First-principles data

[DFT-PBEsol] V4GeSiN2 (space group P-6m2): ΔEf = -0.89 eV atom⁻¹
[DFT-PBEsol] monoclinic MgCu2SiSSe3(010) surface (space group Cm, no. 8), 11.9 Å film: specific surface energy = 0.58 J/m2
[DFT-r2SCAN] orthorhombic Ti4SiN2 (space group Cmcm, no. 63), oxygen replacing nitrogen, 1 in 12: unit-cell parameter a = 3.150 Å, lattice parameter b = 10.13 Å, length of lattice vector c = 10.60 Å, doped-site bond distance d_avg, averaged over the 6 nearest neighbours = 2.157 Å, per-atom volume change ΔV/V0 = 0.022 %
[DFT-r2SCAN] rhombohedral Na2CdMnCl6 (space group R3, no. 146), neutral vacancy on the sodium sublattice (site 1 of 2), 30-atom cell: average outward breathing displacement of the defect's nearest neighbours = 0.027 Å, maximum host-atom displacement = 0.214 Å
[DFT-PBEsol] hexagonal Nb2ZnAl3 (space group P63/mmc, no. 194), lithium replacing zinc, 1 in 6: energy of substitution = 0.14 eV
[optB88-vdW] monoclinic Sn4PtS8Se2 (space group Cm, no. 8): average volume per atom = 23.7 Å^3/atom
[DFT-PBEsol] orthorhombic LaGd2Al3F18 (space group Immm, no. 71): average volume per atom = 16.7 Å^3/atom
[DFT-PBEsol] triclinic Au10Zn2Bi (space group P-1, no. 2), neutral vacancy on the zinc sublattice, 26-atom cell: average outward breathing displacement of the defect's nearest neighbours = -0.048 Å, maximum host-atom displacement = 0.299 Å